Calculated properties

| Crystal | Space group | Case | Functional | Result |
|---|---|---|---|---|
| Ca2PbBr6 (calcium lead bromide) | - | Vac_{Br}⁰ (next to 1 Ca and 2 Pb) in a sheet, 27-atom simulation cell | GAM | cell spin magnetic moment 0.998 Bohr magnetons; largest on-site spin moment 0.151 Bohr magnetons |
| Ag12Sn2BiSb | I4/mmm | - | GGA-PBEsol | ΔHf 0.00 eV per atom |
| Ba-Sr-Pt compound Ba3SrPt3 | R-3, rhombohedral | - | vdW-DF3-opt1 | average DOS within approximately ±0.4 eV of the Fermi level 0.498 states/eV per atom |
| Al2GaP2Sb | I-4m2, tetragonal | (100) facet, 8.0 Å thick film | r2SCAN+SOC | ionisation energy 5.05 eV |
| six-layer hexagonal BaO3Ru | - | K_{Ba} (site 1 of 2), 1 in every 6 substituted | r²SCAN | length of lattice vector a 5.700 Å; c-axis lattice parameter 13.94 Å; mean dopant–neighbour distance over the 12 closest atoms 2.875 Å; atomic volume change ΔΩ/Ω0 -0.978 % |
| RbK2Cl3 (rubidium potassium chloride) | Immm, orthorhombic | - | r²SCAN | mean atomic volume 32.8 Å³/atom |
| Ba3TaSn2O9 | P2/m | neutral O vacancy (site 4 of 4), 30-atom cell, from the pure elements | GGA-PBEsol | ΔEf 2.99 eV |
| ordered AgCl0.5Br0.5 | Fmm2, orthorhombic | (100) facet, 11.2 Å thick film | N12-SX | theoretical band-gap energy 2.81 eV |
| TaSn | - | (001) film, about 11 Å thick, with Pb for the outermost Sn | rev-vdW-DF2 | average DOS within approximately ±0.2 eV of the Fermi level 0.489 states/eV per atom |
| VHfTaC3 (vanadium hafnium tantalum carbide) | P3m1, trigonal | Ta_{V}⁰, 24-atom supercell, elemental reference states | r²SCAN | ΔEf -0.43 eV |
| Rh-In-Sn compound Rh2In2Sn | P4/mbm, tetragonal | Si_{Sn}, 1 in every 6 substituted | BEEF-vdW | substitutional energy 0.07 eV |
| Ti3Ta2Al2C3 | R-3m | neutral Al-on-Ti antisite (6-fold site), 40-atom cell | r²SCAN | mean outward displacement of first-shell atoms from the defect site 0.004 Å; maximum host-atom displacement 0.021 Å |
| rock-salt SbU | - | Vac_{U}⁰, 32-atom simulation cell | GGA-PBEsol | average DOS within approximately ±0.4 eV of the Fermi level 3.189 states/eV per atom; spin polarization near EF 84.13 %; largest on-site spin moment 2.241 Bohr magnetons |
| RuAgO4 (ruthenium silver oxide) | C2/c, monoclinic | Mn_{Ru}, 1 in every 4 substituted | TM | average DOS within approximately ±0.4 eV of the Fermi level 0.422 states/eV per atom |
| ScInTe3 | Cmc21 | sheet, 1 layer | rVV10 | conduction band minimum below the vacuum level 4.85 eV |
| W3PN2 | R32 | - | WC | average DOS within approximately ±0.4 eV of the Fermi level 0.549 states/eV per atom |